Simulation summary

BLYP gives SrLa2HfO6 [R3] (remark: doubtful: it includes the strain energy of another functional's geometry) a ΔEf of -3.47 eV atom⁻¹.

MS-PBEl predicts that orthorhombic Sc₂Cu₂Zn [Immm, orthorhombic] (remark: doubtful: it includes the strain energy of another functional's geometry) has a ΔEf of -0.31 eV atom⁻¹.

PET-MAD-S 1.6 (machine-learned potential) gives tetragonal CdY₂ScC [P4/mmm, tetragonal] a ΔEf of -0.53 eV atom⁻¹.

PBEsol gives Ga4Al2N4SbP [Cm] a ΔEf of -0.35 eV atom⁻¹.

PBEsol gives cubic NaTl₂AlF₆ [Fm3̄m, cubic] a ΔEf of -2.74 eV atom⁻¹.

LDA gives trigonal CdHgBe₄S₆ [P3m1, trigonal] a ΔEf of -0.82 eV atom⁻¹.

PBEsol gives WCuIrRh [I-4m2] a ΔEf of -0.17 eV atom⁻¹.

r2SCAN predicts that orthorhombic TaV₃N₄ [Cmm2, orthorhombic] has a ΔEf of -1.33 eV atom⁻¹.

PET-OMAD-S (machine-learned potential) predicts that rhombohedral Ga₄P₃N [R3m, rhombohedral] has a ΔEf of -0.28 eV atom⁻¹.

HSE06 gives tetragonal Ba₂SrNAs [P4/mmm, tetragonal] a ΔEf of -0.85 eV atom⁻¹.

PET-MAD-S 1.6 (machine-learned potential) predicts that trigonal CsRb₂Cl₃ [P3̄m1, trigonal] has a ΔEf of -2.25 eV atom⁻¹.

r2SCAN predicts that monoclinic ordered InSb₀.₅P₀.₅ [Cm, monoclinic] has a ΔEf of -0.25 eV atom⁻¹.

r2SCAN predicts that hexagonal Zr₂ZnC [P6₃/mmc, hexagonal] has a ΔEf of -0.61 eV atom⁻¹.

vdW-DF3-opt1 gives ZnHgSe2 [Cm] a ΔEf of -0.42 eV atom⁻¹.

rVV10 gives tetragonal Cu₅SbTe₂ [I4/mmm, tetragonal] a ΔEf of 0.05 eV atom⁻¹.

r2SCAN gives RbLiI2 [Immm] a ΔEf of -1.67 eV atom⁻¹.

HSE06 predicts that orthorhombic VMoIrCu [Pmmm, orthorhombic] has a ΔEf of -0.11 eV atom⁻¹.

N12 predicts that trigonal ordered PtTe₁.₅S₀.₅ [P3̄m1, trigonal] (remark: doubtful: it includes the strain energy of another functional's geometry) has a ΔEf of -0.30 eV atom⁻¹.

r2SCAN+rVV10+SOC predicts that rhombohedral CaMgTl₂Cl₆ [R3̄, rhombohedral] has a ΔEf of -1.97 eV atom⁻¹.

SCAN predicts that InAlTe3 [R3c] (remark: doubtful: it includes the strain energy of another functional's geometry) has a ΔEf of -0.32 eV atom⁻¹.

r2SCAN predicts that trigonal SnGeSi₄ [P3m1, trigonal] has a ΔEf of 0.11 eV atom⁻¹.

HSE06 predicts that hexagonal HfCoP [P6̄m2, hexagonal] has a ΔEf of -0.90 eV atom⁻¹.

r2SCAN gives orthorhombic Mo₂WRh₅ [Amm2, orthorhombic] a ΔEf of -0.22 eV atom⁻¹.

vdW-DF3-opt1 predicts that KIF2 [P63/mmc] has a ΔEf of -2.10 eV atom⁻¹.

PBEsol predicts that cubic TeSnO₄ [P2₁3, cubic] has a ΔEf of -0.93 eV atom⁻¹.

PBEsol gives 2H-AuAlO₂ [P6₃/mmc, hexagonal] a ΔEf of -1.98 eV atom⁻¹.

PBEsol gives tetragonal ordered Sn₀.₅Ge₀.₅Se₂ [P4̄2c, tetragonal] a ΔEf of -0.24 eV atom⁻¹.

SCAN+rVV10 predicts that rhombohedral BaRh₂Sn [R3̄m, rhombohedral] has a ΔEf of -0.49 eV atom⁻¹.

PET-OMat-S (machine-learned potential) predicts that Hg2Ge2N3As [C2] has a ΔEf of 0.35 eV atom⁻¹.

HSE06 predicts that tetragonal ScZrSi₂Bi₂ [P4mm, tetragonal] has a ΔEf of -0.43 eV atom⁻¹.

SevenNet-l3i5 (machine-learned potential) predicts that Y3Al4Ge2 [P-62m] has a ΔEf of -0.66 eV atom⁻¹.

WC predicts that tetragonal Ir₄RhAl₅ [P4/m, tetragonal] (remark: doubtful: it includes the strain energy of another functional's geometry) has a ΔEf of -0.95 eV atom⁻¹.